Compound; Space group; System; Theory; Remark; Result
the gas-phase dissociative ionization e⁻ + P(NH2)(NHtBu)2 → P(NHtBu)2 + NH2⁺ + 2 e⁻; -; -; r²SCAN-D4//ωB97X-D3(BJ); not checked against measurements; 0 K thermochemical limit for the reaction 14.23 eV
splitting of adsorbed SiH2Br2 into adsorbed SiH2Br and one bromine adatom on the silicon-terminated (210) face of HfSi (axis lengths b < c < a); -; -; rev-vdW-DF2; not checked against measurements; ΔE_r (each adsorbed species calculated separately) -0.49 eV
o-phase HfO2(100) on an amorphous Al2O3 layer; -; "O atom (bonded to 3 Al at 1.79 to 1.96 Å; 4.6 Å into the amorphous Al2O3 from the interface) in a stack"; r²SCAN ΔSCF on HSE06 geometries; "atoms' shifts narrowly missed their lab check; one small model of the interface"; O 1s chemical shift from the average binding energy in the bulk-like region of the amorphous Al2O3 -0.14 eV
β-silicon nitride; -; Si on the N site next to Ti incorporated on the Si sublattice, charge +2, spin 3/2, on the N site with 3 Si at a mean 1.74 Å, about Cs symmetry, nucleus: Si with 4 N at 1.73 to 1.74 Å, 4.85 Å from the atom with the most spin, mean of 2 alike; r²SCAN on HSE06 geometries; "the ground state is unsure; the isotropic part lacks core polarization"; "isotropic hyperfine constant a(²⁹Si) -6.09 MHz; ²⁹Si anisotropic hyperfine parameter b (with A∥ = a + 2b) -0.53 MHz"
Al(C2H5)3 adsorbed on the mixed aluminum/cobalt-terminated (110) face of CoAl already covered with 2.2 PF3 species per square nanometer; -; cell cross-section 0.91 nm^2; RPBE//rev-vdW-DF2; "the same calculation in rev-vdW-DF2 missed its lab check on clean surfaces; an adsorbed state may be short-lived; it may split as it lands"; "adsorbate binding energy (negative = attractive) 0.84 eV; change in adsorbate binding energy from the clean surface (positive = weakened, negative = strengthened) 1.08 eV"
bare amorphous Al2O3; -; recoil ejection of O from the surface, kick along the outward normal to the O atom, which has 3 O-Al bonds to the surface and lies 0.71 Å below the highest atom, 1.11 nm² cell at 0 K, one trajectory after a recoil of 12.44 eV; r²SCAN molecular dynamics; a learned potential made the glass; "backward pull on the O atom 4.48 fs into the trajectory 4.69 eV/Å; backward pull on the O atom 9.44 fs into the trajectory 6.27 eV/Å; backward pull on the O atom 14.34 fs into the trajectory 5.62 eV/Å; backward pull on the O atom 21.62 fs into the trajectory 3.18 eV/Å; backward pull on the O atom 30.29 fs into the trajectory 1.38 eV/Å; backward pull on the O atom 40.03 fs into the trajectory 0.95 eV/Å"
Ti(C6H6)2/Si2H6 thermal ALD process for TiSi2 on Si-terminated C49 TiSi2(021) (a < c < b setting); -; doses: 10 Pa for 2 s then 100 Pa for 10 s, with 5 s purges; a mean-field microkinetic model on RPBE//rev-vdW-DF2 (worse than guessing on published processes); "this model missed its lab check; growth from the precursor alone may be false; the model has no sink for the precursor's carbon, so any that stays limits growth; no growth of TiSi2; that may be false, as this functional puts deposition too far uphill; not yet steady"; "net Si growth per cycle at 400 °C 0.00 atoms/nm²; net Ti growth per cycle at 400 °C 0.00 atoms/nm²"
low-cristobalite SiO2(101) (single-silanol coverage: 4.9 nm⁻²); -; band of the Si-O stretch of OH bonded to Hf and Si (one mode per cell) at the reacting site after the step O-HfCl(OH)2* + H2O → O-Hf(OH)3* + HCl (earlier: HfCl4 binds at O-H and loses Cl as HCl, then H2O replaces the grafted group's Cl with OH, releasing HCl (twice)), supercell cross-section 1.6 nm²; rev-vdW-DF2; the product may have lower forms; bond length averaged over the stretching bonds 1.682 Å
Rh(CO) adsorbed on the Rh(100) surface; -; -; rev-vdW-DF2; -; "q_Bader(ads) -0.26 e; Δφ on adsorption at 1.16 nm² per adsorbate -0.01 eV; highest harmonic vibrational frequency of the adsorbate 1649 1/cm"
Si vacancy near the interface of a HfO2/SiO2 stack on Si(001); -; SiO2/Si(001) interface 1 at the upper face of the Si, 4.4 Å deep in Si, site with Si coordination number 4; DFT (r2SCAN); "one site in one model; the defect moves or rebonds away from this site; a nearby site is lower; a lower state of another sort isn't counted; not converged with the cell's size; a broken-symmetry spin state; the same calculation in HSE06 missed its lab check"; thermodynamic transition level ε(+2/0) relative to the Si valence band maximum 0.12 eV
Ir diffusion along the Rh(111)/Al-terminated α-Al2O3(0001) coincidence interface; -; 3:1 surface unit cells, twist angle 30°, in-plane strain in Al2O3 of -2.2% and -2.2%; DFT (PBEsol); "the same calculation in r2SCAN missed its lab check; an idealized interface; the cell's two interfaces act on each other across the thin layer"; "energy penalty for substitutional occupancy by Ir relative to its most stable state there 0.00 eV; energy of substitutional Ir paired with an Rh-site vacancy, relative to the lowest-energy Ir state there 0.75 eV"
amorphous InGaO_x (In/Ga = 2/1); -; "O atom (bonded to 3 In and 1 Ga; to 2 In and 1 Ga without the defect; 3.09 Å from the defect) at an O vacancy holding one H (charge +1; as H on metal; the missing O was bonded to 1 In and 2 Ga; nearest metals In at 1.6 Å, Ga at 1.9 Å, Ga at 3.2 Å, In at 3.2 Å and Ga at 3.3 Å)"; HSE06 on r²SCAN geometries; "such values missed their lab check; a learned potential made the glass; includes a lasting rearrangement of the glass"; NQCC C_Q for ¹⁷O 2.66 MHz
Ge-doped GaSb (F-43m, 6.25% of Ga sites substituted, 1.1×10²¹ cm⁻³); -; periodically repeated neutral impurity, at the pure host's r2SCAN+rVV10 lattice constants, SOC not included; LAK on r²SCAN geometries; the same calculation in HSE06 missed its lab check; calculated energy gap change of the dopant-free host with an equal number of excess electrons in a homogeneous neutralizing background -0.008 eV
water-induced Si–O bond scission in aqueous SiF3-OSi(OH)3 (a molecular model of SiO2); -; no added explicit water, 1 mol L⁻¹ etchant, associative reaction path; ωB97M-V/C-PCM//B3LYP-D4; this method missed its lab check; free energy of the product complex with respect to the isolated reactants at 25 °C 19.1 kJ/mol
reaction Ni(iPr-dad)2* → Ni(CH3CH(CH3)NCHCHNC(CH3)CH3)(iPr-dad)* + H* on Ni/Si-terminated NiSi(111) precovered with 3.9 CH3 per nm²; -; 1.54 nm² cell, iPr-dad: 1,4-diisopropyl-1,4-diazabutadiene; harmonic transition-state theory on optB88-vdW//rev-vdW-DF2; "the same calculation in rev-vdW-DF2 missed its lab check on clean surfaces' barriers; may be too fast, as any rise to the separated fragments isn't counted"; "lg(k_fwd/s⁻¹) at 200 °C 5.6; lg(k_fwd/s⁻¹) at 300 °C 6.6; lg(k_fwd/s⁻¹) at 400 °C 7.4"
Pd2Si (palladium silicide); P-62m; added Pt atom, on a Pd site, having kicked out the Pd atom; DFT (r2SCAN); -; "partial charge on platinum from Bader analysis -1.18 e; μ(Pt) 0 μB; defect relaxation volume 19.0 Å³; closest Pt-Si contact 2.36 Å; closest Pt-Pd contact 2.73 Å"